First-principles data

Calculations on SnSb2Se2Te2 (R3m, no. 160) (+2% uniaxial strain along [1-100]) with rev-vdW-DF2 yield an elastic strain energy of 1.827 meV atom⁻¹ and a σ (uniaxial, tension positive) of 0.993 GPa. Calculations on Li5TaO5 (C2/m) (+1.6% uniaxial strain along [100]) with DFT-PBE yield an elastic strain energy of 0.925 meV atom⁻¹ and a σ (uniaxial, tension positive) of 2.204 GPa. Calculations on TiC (P63/mmc) (+1% biaxial strain in the (10-10) plane) with PET-OMat-S (machine-learned potential) yield an elastic strain energy of 2.052 meV atom⁻¹ and an average in-plane stress (tensile positive) of 2.810 GPa. Calculations on Pb2HfZrO6 (P4mm) (+1.6% biaxial strain in the (110) plane) with DFT-r2SCAN yield an elastic strain energy of 5.514 meV atom⁻¹ and an average in-plane stress (tensile positive) of 3.913 GPa.